Simulation summary

HSE06 predicts that LiLaNiSn intermetallic (#216) has a calculated minimum vertical gap between the valence and conduction bands of 0.98 eV, a bandgap calculated with spin–orbit coupling (SOC) of 0.55 eV and a calculated smallest same-k valence-to-conduction gap with SOC of 0.95 eV.

r2SCAN+U predicts that the potassium beryllium chromium oxide KBeCrO<sub>3</sub> (#11) has a calculated minimum vertical gap between the valence and conduction bands of 3.36 eV.

HSE06 predicts that CsScTeSe (R3m) has a calculated minimum vertical gap between the valence and conduction bands of 2.11 eV, a bandgap calculated with spin–orbit coupling (SOC) of 1.35 eV and a calculated smallest same-k valence-to-conduction gap with SOC of 1.84 eV.

HSE06 predicts that RbCuIrBr6 (C2) has a calculated minimum vertical gap between the valence and conduction bands of 1.45 eV and a bandgap calculated with spin–orbit coupling (SOC) of 1.32 eV.

HSE06 predicts that LiBF<sub>4</sub> (#152) has a calculated minimum vertical gap between the valence and conduction bands of 10.88 eV and a bandgap calculated with spin–orbit coupling (SOC) of 10.84 eV.

r2SCAN+U+rVV10 predicts that Tl3Mn2Br2Cl5 (I4/mmm) has a calculated minimum vertical gap between the valence and conduction bands of 3.98 eV and a bandgap calculated with spin–orbit coupling (SOC) of 3.65 eV.

HSE06 predicts that Rb2Tl2HgBr6 (C2/m) has a calculated minimum vertical gap between the valence and conduction bands of 2.76 eV, a bandgap calculated with spin–orbit coupling (SOC) of 2.70 eV and a calculated smallest same-k valence-to-conduction gap with SOC of 2.70 eV.

HSE06 predicts that C<sub>5</sub>H<sub>5</sub>NCl<sub>2</sub> (#11) has a calculated minimum vertical gap between the valence and conduction bands of 3.99 eV and a bandgap calculated with spin–orbit coupling (SOC) of 3.98 eV.